DFT (PBEsol) run on rhombohedral Y4Ge2SeS [R3m, no. 160] finished: calculated band-gap energy = 0.00 eV